Simulation summary

reaction Ti(NH3)Cp2* → Ti(NH2)Cp2* + H* on N/Ti-terminated TiN(100); harmonic transition-state theory on optB88-vdW//rev-vdW-DF2 (remark: the same calculation in rev-vdW-DF2 missed its lab check on barriers; the barrier may be far too high, as the path may not begin at the reactant's lowest pose); log10 of the forward rate constant in s⁻¹ (200 °C): 4.9; log10 of the forward rate constant in s⁻¹ (300 °C): 6.2; log10 of the forward rate constant in s⁻¹ (400 °C): 7.2; log10 of the backward rate constant in s⁻¹ (300 °C, per site at unit coverages): -1.8
reaction MoO2(acac)2* + O* → MoO2(CH3C(O)CC(CH3)O)(acac)* + OH* on Mo(110) precovered with 4.6 O per nm², 1.75 nm² cell, acac: acetylacetonate; harmonic transition-state theory on rev-vdW-DF2 (remark: this method missed its lab check on clean surfaces' barriers; may be too fast, as any rise to the separated fragments isn't counted); log10 of the forward rate constant in s⁻¹ (200 °C, per site at unit coverages): 0.9; log10 of the forward rate constant in s⁻¹ (300 °C, per site at unit coverages): 3.0; log10 of the forward rate constant in s⁻¹ (400 °C, per site at unit coverages): 4.6
cyclo[C(CH2O)CHCHCHCH]_ads → cyclo[C(CH2)CHCHCHCH]_ads + O_ads at the iridium (100) surface; harmonic transition-state theory on optB88-vdW//rev-vdW-DF2 (remark: the same calculation in rev-vdW-DF2 missed its lab check on barriers; the barrier may be too low, as DFT didn't follow the whole path); log10 of the forward rate constant in s⁻¹ (200 °C): 5.5; log10 of the forward rate constant in s⁻¹ (300 °C): 6.9; log10 of the forward rate constant in s⁻¹ (400 °C): 7.9; log10 of the backward rate constant in s⁻¹ (300 °C, per site at unit coverages): 3.8
the reaction AlHI2* → AlHI* + I* on Al/Cu-terminated θ-CuAl2(101); harmonic transition-state theory on rev-vdW-DF2 (remark: this method missed its lab check on barriers); log10 of the forward rate constant in s⁻¹ (200 °C): 12.3; log10 of the forward rate constant in s⁻¹ (300 °C): 12.3; log10 of the forward rate constant in s⁻¹ (400 °C): 12.3; log10 of the backward rate constant in s⁻¹ (300 °C, per site at unit coverages): 11.5; log10 of the reaction probability per collision from the gas (300 °C): 0.0
splitting of chemisorbed SiH2 into adsorbed SiH and a hydrogen adatom on Si-terminated MoSi2(112) with the tetragonal structure; harmonic transition-state theory on r2SCAN+rVV10//rev-vdW-DF2 (remark: the same calculation in rev-vdW-DF2 missed its lab check on barriers); log10 of the forward rate constant in s⁻¹ (200 °C): 6.1; log10 of the forward rate constant in s⁻¹ (300 °C): 7.3; log10 of the forward rate constant in s⁻¹ (400 °C): 8.1
reaction Co(iPr-amd)2* → Co(CH3CH(CH3)NC(CH3)NC(CH3)CH3)(iPr-amd)* + H* on Co/Si-terminated CoSi(100) precovered with 0.6 iPr-amd per nm², 1.56 nm² cell, iPr-amd: N,N'-diisopropylacetamidinate; harmonic transition-state theory on optB88-vdW//rev-vdW-DF2 (remark: the same calculation in rev-vdW-DF2 missed its lab check on clean surfaces' barriers; an adsorbed state may be short-lived; DFT didn't follow the whole path; may be too fast, as any rise to the separated fragments isn't counted); log10 of the forward rate constant in s⁻¹ (200 °C): -2.4; log10 of the forward rate constant in s⁻¹ (300 °C): 0.2; log10 of the forward rate constant in s⁻¹ (400 °C): 2.1
reaction Ru(EtCp)2* → Ru(cyclo[C(CHCH3)CHCHCHCH])(EtCp)* + H* on Al-terminated RuAl(100) precovered with 4.3 C2H5 per nm², 1.61 nm² cell; harmonic transition-state theory on r2SCAN+rVV10//rev-vdW-DF2 (remark: the same calculation in rev-vdW-DF2 missed its lab check on clean surfaces' barriers; may be too fast, as any rise to the separated fragments isn't counted); log10 of the forward rate constant in s⁻¹ (200 °C): -4.3; log10 of the forward rate constant in s⁻¹ (300 °C): -1.4; log10 of the forward rate constant in s⁻¹ (400 °C): 0.7; log10 of the reaction probability per collision from the gas (300 °C, if the layer doesn't block it): -13.5
N2H4* → 2 NH2* on F-precovered Ru(0001) (11.8 F/nm²), 1.02 nm² cell; harmonic transition-state theory on rev-vdW-DF2 (remark: this method missed its lab check on clean surfaces' barriers); log10 of the forward rate constant in s⁻¹ (200 °C): -2.0; log10 of the forward rate constant in s⁻¹ (300 °C): 0.8; log10 of the forward rate constant in s⁻¹ (400 °C): 2.8; log10 of the backward rate constant in s⁻¹ (300 °C, per site at unit coverages): 3.2
reaction Al(acac)I* → Al(acac)* + I* on Al-terminated NiAl(100), acac: acetylacetonate; harmonic transition-state theory on rev-vdW-DF2 (remark: this method missed its lab check on barriers; close to its periodic image, so may depend on the cell's size); log10 of the forward rate constant in s⁻¹ (200 °C): 8.5; log10 of the forward rate constant in s⁻¹ (300 °C): 9.3; log10 of the forward rate constant in s⁻¹ (400 °C): 9.9; log10 of the backward rate constant in s⁻¹ (300 °C, per site at unit coverages): 10.3
the reaction AlH3(N(CH3)3)* → AlH2(N(CH3)3)* + H* on Al-terminated Al3Ta(110) precovered with 5.7 I per nm², 1.4 nm² cell; harmonic transition-state theory on RPBE//rev-vdW-DF2 (remark: the layer rearranges into a higher form than its reference, and a lower one may exist; an adsorbed state may be short-lived; may be too fast, as any rise to the separated fragments isn't counted); log10 of the forward rate constant in s⁻¹ (200 °C): 9.5; log10 of the forward rate constant in s⁻¹ (300 °C): 10.2; log10 of the forward rate constant in s⁻¹ (400 °C): 10.6
reaction W(cyclo[CCHCHCHCHCH])* → W* + cyclo[CCHCHCHCHCH]* on Si-terminated tetragonal WSi2(112) precovered with 14.5 Si per nm², 1.24 nm² cell; harmonic transition-state theory on RPBE//rev-vdW-DF2 (remark: the surface itself rearranges; the layer rearranges into a higher form than its reference, and a lower one may exist; the search may have missed a lower arrangement of the layer); log10 of the forward rate constant in s⁻¹ (200 °C): 8.7; log10 of the forward rate constant in s⁻¹ (300 °C): 9.6; log10 of the forward rate constant in s⁻¹ (400 °C): 10.3
scission of surface-bound CH3CH into surface-bound CH3 and CH on Rh(100); harmonic transition-state theory on rev-vdW-DF2 (remark: this method missed its lab check on barriers); log10 of the forward rate constant in s⁻¹ (200 °C): 3.2; log10 of the forward rate constant in s⁻¹ (300 °C): 5.0; log10 of the forward rate constant in s⁻¹ (400 °C): 6.2; log10 of the backward rate constant in s⁻¹ (300 °C, per site at unit coverages): 0.3
H2O* + Cl* -> HCl* + OH* on Al/Cu-terminated η2 CuAl (001) (lattice parameters b < c < a); harmonic transition-state theory on r2SCAN+rVV10//rev-vdW-DF2 (remark: the same calculation in rev-vdW-DF2 missed its lab check on barriers; a lower minimum lies just before the saddle); log10 of the forward rate constant in s⁻¹ (200 °C, per site at unit coverages): 3.3; log10 of the forward rate constant in s⁻¹ (300 °C, per site at unit coverages): 5.2; log10 of the forward rate constant in s⁻¹ (400 °C, per site at unit coverages): 6.6
reaction Ni(CH2CHCH2)(Cp)* → Ni(CH2CHCH2)* + (Cp)* on Ni-terminated δ-Ni2Si(100) (axes b < a < c) precovered with 7.6 H per nm², 1.05 nm² cell; harmonic transition-state theory on RPBE//rev-vdW-DF2 (remark: the layer rearranges into a higher form than its reference, and a lower one may exist; an adsorbate's ring lies on the surface, and has nearly left its metal; may be too fast, as any rise to the separated fragments isn't counted; the reactant is unbound in this method, so this means little); log10 of the forward rate constant in s⁻¹ (200 °C): 12.6; log10 of the forward rate constant in s⁻¹ (300 °C): 12.8; log10 of the forward rate constant in s⁻¹ (400 °C): 12.8
reaction Sc(Me-amd)(Cp)* → Sc(Cp)* + Me-amd* on Sc/Si-terminated ScSi(010) (axes c < a < b), Me-amd: N,N'-dimethylacetamidinate; harmonic transition-state theory on rev-vdW-DF2 (remark: this method missed its lab check on barriers); log10 of the forward rate constant in s⁻¹ (200 °C): -8.2; log10 of the forward rate constant in s⁻¹ (300 °C): -4.5; log10 of the forward rate constant in s⁻¹ (400 °C): -1.8; log10 of the backward rate constant in s⁻¹ (300 °C, per site at unit coverages): 7.0
SiH3N(CH3)2(ads) → N(CH3)2(ads) + SiH3(ads) on Si-terminated TiSi2(111) (C54 phase) precovered with 8.8×10¹⁴ Br atoms/cm², 1.36 nm² cell; harmonic transition-state theory on RPBE//rev-vdW-DF2 (remark: the surface itself rearranges; an adsorbed state may be short-lived; it may split as it lands; the layer has a lower arrangement that the search missed; the layer rearranges into a higher form than its reference, and a lower one may exist; the search may have missed a lower arrangement of the layer; may include a further rebuilding of the surface; the layer is metastable; only an estimate, as no saddle converged; may be too fast, as any rise to the separated fragments isn't counted; the reactant is unbound in this method, so this means little); log10 of the forward rate constant in s⁻¹ (200 °C): -28.0; log10 of the forward rate constant in s⁻¹ (300 °C): -21.5; log10 of the forward rate constant in s⁻¹ (400 °C): -16.8
reaction Pt(CH3)2(CO)2* → Pt(CH3)2(CO)* + CO* on Si-terminated PtSi(011) (axes b < a < c) precovered with 5.7 I per nm², 1.58 nm² cell; harmonic transition-state theory on RPBE//rev-vdW-DF2 (remark: the surface itself rearranges; the barrier may be too high, as the path starts above the reactants' lowest state; no saddle was found on the path; may be too fast, as any rise to the separated fragments isn't counted; the reactant is unbound in this method, so this means little); log10 of the forward rate constant in s⁻¹ (200 °C): 2.5; log10 of the forward rate constant in s⁻¹ (300 °C): 4.7; log10 of the forward rate constant in s⁻¹ (400 °C): 6.3
reaction OH* → H* + O* on Ru/Si-terminated CsCl-type RuSi(110) precovered with 12.3 Si per nm², 0.97 nm² cell; harmonic transition-state theory on r2SCAN+rVV10//rev-vdW-DF2 (remark: the same calculation in rev-vdW-DF2 missed its lab check on clean surfaces' barriers); log10 of the forward rate constant in s⁻¹ (200 °C): 5.7; log10 of the forward rate constant in s⁻¹ (300 °C): 6.9; log10 of the forward rate constant in s⁻¹ (400 °C): 7.8; log10 of the backward rate constant in s⁻¹ (300 °C, per site at unit coverages): -6.0
reaction NiCl2* + SiH3* → NiCl* + SiH3Cl* on Ni/Si-terminated NiSi(010) (axes b < a < c); harmonic transition-state theory on optB88-vdW//rev-vdW-DF2 (remark: the same calculation in rev-vdW-DF2 missed its lab check on barriers; a pose with a barely broken bond is lower); log10 of the forward rate constant in s⁻¹ (200 °C, per site at unit coverages): 7.7; log10 of the forward rate constant in s⁻¹ (300 °C, per site at unit coverages): 8.4; log10 of the forward rate constant in s⁻¹ (400 °C, per site at unit coverages): 8.9
reaction H2* → 2 H* on Al-terminated γ-TiAl(110) precovered with 11.0 Cl per nm², 1.37 nm² cell; harmonic transition-state theory on RPBE//rev-vdW-DF2 (remark: the surface itself rearranges; the layer rearranges into a lower form than its reference; the layer has a lower arrangement that the search missed; the barrier may be too high, as the path starts above the reactants' lowest state; counts from the reactant's rearranged layer; the top may be too high, as its layer is in a higher form than the reactant's; may include a further rebuilding of the surface; the layer is metastable; the saddle is mainly another motion than the bond's breaking); log10 of the forward rate constant in s⁻¹ (200 °C): -9.9; log10 of the forward rate constant in s⁻¹ (300 °C): -6.3; log10 of the forward rate constant in s⁻¹ (400 °C): -3.9
dissociation of adsorbed cyclo[C(CH3)(SiH3)CHCHCHCH] into adsorbed cyclo[C(CH3)(SiH2)CHCHCHCH] and adsorbed H on the Si-terminated (210) surface of HfSi (cell axes ordered b < c < a); harmonic transition-state theory on r2SCAN+rVV10//rev-vdW-DF2 (remark: the same calculation in rev-vdW-DF2 missed its lab check on barriers); log10 of the forward rate constant in s⁻¹ (200 °C): 11.4; log10 of the forward rate constant in s⁻¹ (300 °C): 11.5; log10 of the forward rate constant in s⁻¹ (400 °C): 11.7; log10 of the backward rate constant in s⁻¹ (300 °C, per site at unit coverages): 12.7; log10 of the reaction probability per collision from the gas (300 °C): 0.0
the reaction Ti(CH3)Cl3* + SiI3* → Ti(CH3)Cl2* + SiClI3* on Si/Ti-terminated Ti5Si3(0001); harmonic transition-state theory on rev-vdW-DF2 (remark: this method missed its lab check on barriers; the program warned about an electronic state; only an estimate, as no saddle converged); log10 of the forward rate constant in s⁻¹ (200 °C, per site at unit coverages): -5.2; log10 of the forward rate constant in s⁻¹ (300 °C, per site at unit coverages): -2.0; log10 of the forward rate constant in s⁻¹ (400 °C, per site at unit coverages): 0.2
reaction Me-amd* + HI* → HMe-amd* + I* on Cu(111), HMe-amd: N,N'-dimethylacetamidine, Me-amd: N,N'-dimethylacetamidinate; harmonic transition-state theory on rev-vdW-DF2 (remark: this method missed its lab check on barriers; no saddle, as the path falls straight to the products); log10 of the forward rate constant in s⁻¹ (200 °C, per site at unit coverages): 12.5; log10 of the forward rate constant in s⁻¹ (300 °C, per site at unit coverages): 12.5; log10 of the forward rate constant in s⁻¹ (400 °C, per site at unit coverages): 12.5; log10 of the backward rate constant in s⁻¹ (300 °C, per site at unit coverages): 0.4
elementary step Si3H8* → SiH3SiHSiH3* + H* on the Si termination of NiSi2(111) at 8.7 nm⁻² Cl precoverage, 1.15 nm² cell; harmonic transition-state theory on optB88-vdW//rev-vdW-DF2 (remark: the same calculation in rev-vdW-DF2 missed its lab check on clean surfaces' barriers; the surface itself rearranges); log10 of the forward rate constant in s⁻¹ (200 °C): -7.4; log10 of the forward rate constant in s⁻¹ (300 °C): -4.1; log10 of the forward rate constant in s⁻¹ (400 °C): -1.7; log10 of the backward rate constant in s⁻¹ (300 °C, per site at unit coverages): 5.5; log10 of the reaction probability per collision from the gas (300 °C, if the layer doesn't block it): -16.1